Simulation summary

HSE06 run on alpha-Al2O3, W on the Al site (W_Al), net spin 3 μB at charge 0 and 2 μB at charge -1 (remark: a lower state was found) finished: generalised configuration coordinate offset ΔQ between the 0 and -1 charge states = 2.27 amu^½ Å, maximum ionic displacement between the 0 and -1 charge states = 0.15 angstrom
HSE06 run on chlorine interstitial close to the amorphous Al2O3/amorphous InGa3Zn2O8 interface, 1.3 Å into the amorphous InGa3Zn2O8 from interface 2, bonded to 1 Ga + 1 In + 1 Zn at charge +1, bonded to 1 Ga + 1 Zn at charge -1 (remark: one site in one model; includes a wider rearrangement of the stack; involves a charge at which the stack's own anions bond to each other; the defect moves or rebonds away from this site; not converged with the cell's size; this method missed its lab check; includes rebonding) finished: mass-weighted structural difference between the equilibrium geometries in charge states +1 and -1 = 25.3 amu^½ Å
HSE06 run on monoclinic HfO2 [P2_1/c, no. 14], H interstitial next to In on the Hf site (H_i–In_Hf), net spin 0 μB at charge 0 and 1 μB at charge -1 (remark: one charge is never the lowest (negative U)) finished: generalised configuration coordinate offset ΔQ between the 0 and -1 charge states = 2.32 amu^½ Å, maximum ionic displacement between the 0 and -1 charge states = 0.19 angstrom
HISS run on hafnon (HfSiO4), B on the Si site (B_Si), net spin 2 μB at charge +1 and 1 μB at charge 0 (remark: the same atoms are lower as another defect) finished: generalised configuration coordinate offset ΔQ between the +1 and 0 charge states = 3.45 amu^½ Å, maximum ionic displacement between the +1 and 0 charge states = 0.39 angstrom
HSE06 run on ordered Hf0.5Zr0.5O2 [Pc, no. 7], O vacancy defect next to Ga on the Hf site (Vac_O–Ga_Hf), on the O site with 2 Hf + 1 Zr neighbours at a mean 2.11 Å, net spin 0 μB at charge +1 and 1 μB at charge 0, in a metastable form at charge +1 (remark: one charge is never the lowest (negative U)) finished: generalised configuration coordinate offset ΔQ between the +1 and 0 charge states = 3.71 amu^½ Å, maximum ionic displacement between the +1 and 0 charge states = 0.30 angstrom
HISS run on c-BN, N vacancy defect (Vac_N), net spin 0 μB at charge +1 and 1 μB at charge 0 finished: generalised configuration coordinate offset ΔQ between the +1 and 0 charge states = 1.14 amu^½ Å, maximum ionic displacement between the +1 and 0 charge states = 0.14 angstrom
HSE06 run on monoclinic Ga2O3, H interstitial next to N on the O site (H_i–N_O), on the O site with 3 Ga neighbours at a mean 1.87 Å, net spin 0 μB at charge +2 and 1 μB at charge +1, in a metastable form at charge +1 (remark: one charge is never the lowest (negative U); the pair isn't bound at some charges) finished: generalised configuration coordinate offset ΔQ between the +2 and +1 charge states = 4.19 amu^½ Å, maximum ionic displacement between the +2 and +1 charge states = 0.58 angstrom
HISS run on alpha-GaN, Ga vacancy defect next to Ca on the Ga site (Vac_Ga–Ca_Ga), net spin 1 μB at charge -1 and 2 μB at charge -2, in a metastable form at charge -2 (remark: one charge is never the lowest (negative U); the pair isn't bound at some charges) finished: generalised configuration coordinate offset ΔQ between the -1 and -2 charge states = 3.23 amu^½ Å, maximum ionic displacement between the -1 and -2 charge states = 0.33 angstrom
DD-r²SCAN run on quartz (SiO2) [P3_221, no. 154], H interstitial next to an O vacancy defect (H_i–Vac_O), net spin 1 μB at charge 0 and 0 μB at charge -1, in a metastable form at charge 0 (remark: one charge is never the lowest (negative U)) finished: generalised configuration coordinate offset ΔQ between the 0 and -1 charge states = 8.59 amu^½ Å, maximum ionic displacement between the 0 and -1 charge states = 1.34 angstrom
HSE06 run on wurtzite ZnO, Ni on the Zn site (Ni_Zn), net spin 3 μB at charge +1 and 2 μB at charge 0 finished: generalised configuration coordinate offset ΔQ between the +1 and 0 charge states = 1.55 amu^½ Å, maximum ionic displacement between the +1 and 0 charge states = 0.18 angstrom
r2SCAN run on periclase (MgO), Pb on the Mg site (Pb_Mg), net spin 1 μB at charge +1 and 0 μB at charge 0 finished: generalised configuration coordinate offset ΔQ between the +1 and 0 charge states = 1.00 amu^½ Å, maximum ionic displacement between the +1 and 0 charge states = 0.09 angstrom
DD-r²SCAN run on beta-Si3N4, C on the Si site (C_Si), net spin 0 μB at charge 0 and 1 μB at charge -1 (remark: one charge is never the lowest (negative U)) finished: generalised configuration coordinate offset ΔQ between the 0 and -1 charge states = 3.29 amu^½ Å, maximum ionic displacement between the 0 and -1 charge states = 0.48 angstrom
r2SCAN run on cubic GaAs, Mo interstitial (Mo_i), net spin 1 μB at charge +1 and 0 μB at charge 0 finished: generalised configuration coordinate offset ΔQ between the +1 and 0 charge states = 2.57 amu^½ Å, maximum ionic displacement between the +1 and 0 charge states = 0.14 angstrom
HSE06 run on hexagonal La2O3 [P-3m1, no. 164], Co on the La site (Co_La), net spin 2 μB at charge -2 and 1 μB at charge -3 (remark: it has rearranged away from the named sites) finished: generalised configuration coordinate offset ΔQ between the -2 and -3 charge states = 3.31 amu^½ Å, maximum ionic displacement between the -2 and -3 charge states = 0.26 angstrom
HISS run on indium gallium zinc oxide InGaZnO4 [P2/m, no. 10], F interstitial next to the F interstitial (F_i–F_i), with its cations ordered, net spin 1 μB at charge -1 and 0 μB at charge -2, in a metastable form at charge -2 (remark: one charge is never the lowest (negative U)) finished: generalised configuration coordinate offset ΔQ between the -1 and -2 charge states = 3.13 amu^½ Å, maximum ionic displacement between the -1 and -2 charge states = 0.24 angstrom
DD-r²SCAN run on 2H-AlN, Al vacancy defect next to Ga on the Al site (Vac_Al–Ga_Al), net spin 3 μB at charge 0 and 2 μB at charge -1 finished: generalised configuration coordinate offset ΔQ between the 0 and -1 charge states = 1.20 amu^½ Å, maximum ionic displacement between the 0 and -1 charge states = 0.11 angstrom
HSE06+D3(BJ) run on interstitial H near the interface of amorphous Al2O3 on SnO(001), 4.9 Å into the amorphous Al2O3 from interface 2, bonded to 1 O at charge +1, bonded to 2 Al at charge -1 (remark: one site in one model; one charge is only metastable; its depth differs with its charge; this method missed its lab check; includes rebonding) finished: mass-weighted structural difference between the equilibrium geometries in charge states +1 and -1 = 10.0 amu^½ Å
HSE06 run on a C vacancy near the interface of nitrided SiO2 on the polar faces of 4H-SiC, 3.8 Å into the 4H-SiC from interface 1, the Si face, (0001), of 4H-SiC against nitrided SiO2, at a site bonded to 4 Si (remark: one site in one model; this method missed its lab check; includes rebonding) finished: mass-weighted structural difference between the equilibrium geometries in charge states 0 and -2 = 6.9 amu^½ Å
r2SCAN run on 4H-SiC, Sc on the Si site next to As on the Si site (Sc_Si–As_Si), on the hexagonal site of Si and the quasi-cubic site of Si, net spin 1 μB at charge +1 and 0 μB at charge 0 (remark: one charge would lose its carrier to a band) finished: generalised configuration coordinate offset ΔQ between the +1 and 0 charge states = 0.96 amu^½ Å, maximum ionic displacement between the +1 and 0 charge states = 0.11 angstrom
HSE06 run on diamond cubic Si [Fd-3m, no. 227], Te at a substitutional site next to Bi at a substitutional site (Te_Si–Bi_Si), net spin 0 μB at charge +3 and 1 μB at charge +2 (remark: one charge is never the lowest (negative U); the pair isn't bound at some charges) finished: generalised configuration coordinate offset ΔQ between the +3 and +2 charge states = 3.67 amu^½ Å, maximum ionic displacement between the +3 and +2 charge states = 0.26 angstrom
r2SCAN run on monoclinic ZrO2 [P21/c], Zn on Zr's site, net spin 0 μB at charge 0 and 1 μB at charge -1 (remark: one charge is never the lowest (negative U)) finished: generalised configuration coordinate offset ΔQ between the 0 and -1 charge states = 4.47 amu^½ Å, maximum ionic displacement between the 0 and -1 charge states = 0.85 angstrom
HSE06 run on near-interfacial Si_i defect in a SiO2/Si3N4 stack, 6.6 Å into the amorphous Si3N4 from interface 2, bonded to 4 N at charge +4, bonded to 1 H + 2 N + 1 Si at charge -2 (remark: one site in one model; includes a wider rearrangement of the stack; the defect moves or rebonds away from this site; not converged with the cell's size; its depth differs with its charge; this method missed its lab check; includes rebonding) finished: mass-weighted structural difference between the equilibrium geometries in charge states 0 and -2 = 23.0 amu^½ Å
HSE06 run on O vacancy near the interface of ZrO2 on SiO2 on Si(001), 3.7 Å into the amorphous ZrO2 from interface 3, the second interface of SiO2 with ZrO2, at a site bonded to 3 Zr (remark: one site in one model; a lower structure may be missing; this method missed its lab check; includes rebonding) finished: mass-weighted structural difference between the equilibrium geometries in charge states +2 and 0 = 14.8 amu^½ Å
DD-r²SCAN run on C [Fd-3m], O on C's site, net spin 1 μB at charge +1 and 0 μB at charge 0 (remark: the spin is unsure; may be a broken-symmetry spin state) finished: generalised configuration coordinate offset ΔQ between the +1 and 0 charge states = 1.58 amu^½ Å, maximum ionic displacement between the +1 and 0 charge states = 0.29 angstrom
HISS run on α-Ge, Sn at a substitutional site next to S at a substitutional site (Sn_Ge–S_Ge), net spin 1 μB at charge +1 and 0 μB at charge 0 (remark: it has rearranged away from the named sites) finished: generalised configuration coordinate offset ΔQ between the +1 and 0 charge states = 7.90 amu^½ Å, maximum ionic displacement between the +1 and 0 charge states = 1.09 angstrom
HSE06 run on interstitial Si near the interface of HfO2/SiO2 on Si(001), 0.4 Å into the amorphous SiO2 from interface 2, the first interface of SiO2 with HfO2, bonded to 3 O + 1 Si at charge +2, bonded to 3 O + 1 Si at charge 0 (remark: one site in one model; one charge is only metastable; includes a wider rearrangement of the stack; not converged with the cell's size; this method missed its lab check; includes rebonding) finished: mass-weighted structural difference between the equilibrium geometries in charge states +2 and 0 = 21.9 amu^½ Å
HISS run on zinc-blende Si0.5Ge0.5, O interstitial next to a Ge vacancy defect (O_i–Vac_Ge), an ordered alloy, net spin 0 μB at charge 0 and 1 μB at charge -1, in a metastable form at charge -1 finished: generalised configuration coordinate offset ΔQ between the 0 and -1 charge states = 3.19 amu^½ Å, maximum ionic displacement between the 0 and -1 charge states = 0.21 angstrom
HSE06 run on zinc-blende GaP [F-43m], Pd on Ga's site, net spin 3 μB at charge 0 and 2 μB at charge -1 (remark: the spin is unsure) finished: generalised configuration coordinate offset ΔQ between the 0 and -1 charge states = 2.70 amu^½ Å, maximum ionic displacement between the 0 and -1 charge states = 0.14 angstrom
HSE06 run on O_i in the interface region of Al2O3 on Ga-terminated GaAs(001), 8.1 Å into the GaAs from interface 2, the lower cation-terminated (001) face of GaAs against Al2O3, bonded to 1 As + 1 Ga at charge 0, bonded to 4 Ga at charge -2 (remark: one site in one model; one charge is only metastable; this method missed its lab check; includes rebonding) finished: mass-weighted structural difference between the equilibrium geometries in charge states 0 and -1 = 13.1 amu^½ Å
HISS run on rutile SnO2 [P4_2/mnm, no. 136], vanadium on the Sn site, net spin 1 μB at charge 0 and 2 μB at charge -1 finished: generalised configuration coordinate offset ΔQ between the 0 and -1 charge states = 1.11 amu^½ Å, maximum ionic displacement between the 0 and -1 charge states = 0.09 angstrom
HSE06 run on interstitial H near the interface of amorphous Al2O3 on ZnO(11-20), 1.9 Å into the amorphous Al2O3 from interface 1, bonded to 1 O at charge +1, bonded to 1 Al at charge -1 (remark: one site in one model; one charge is only metastable; this method missed its lab check; includes rebonding) finished: mass-weighted structural difference between the equilibrium geometries in charge states +1 and 0 = 5.3 amu^½ Å
r2SCAN run on O4 Si1 Zr1 [I4_1/amd, no. 141], Zr vacancy defect (Vac_Zr), net spin 2 μB at charge +2 and 1 μB at charge +1 (remark: the spin is unsure) finished: generalised configuration coordinate offset ΔQ between the +2 and +1 charge states = 1.82 amu^½ Å, maximum ionic displacement between the +2 and +1 charge states = 0.13 angstrom